{"formula": "wurtzite GaN", "sg": "P63mc", "case": "interstitial Mo, charge +3, spin 3/2, about Cs symmetry, nucleus: Ga with 4 N at 1.91 to 2.02 Å, 2.81 Å from the atom with the most spin", "xc": "r2SCAN on HSE06 geometries", "remark": "the sign means little, as η is near 1", "nuclear quadrupole coupling constant (NQCC) of gallium-69 [MHz]": 26.3}
{"formula": "β-Ga2O3", "sg": "C2/m", "case": "Cl on O's site next to N on O's site, charge +1, spin 1/2, on the O site with 3 Ga at a mean 1.91 Å and the O site with 3 Ga at a mean 1.87 Å, about C1 symmetry, nucleus: Ga with 3 O at 1.83 to 1.86 Å and 1 N at 1.90 Å, 1.9 Å from the atom with the most spin", "xc": "PBEsol on HSE06 geometries", "nuclear quadrupole coupling constant (NQCC) of gallium-69 [MHz]": 14.0, "atomic spin population (Voronoi partitioning) [electrons]": 0.000}